formula	space group	case	theory	net magnetic moment [μB/atom]
ordered CrSeCl0.5I0.5	Pmm2	+3% biaxial strain in the (001) plane	r²SCAN+rVV10	1.00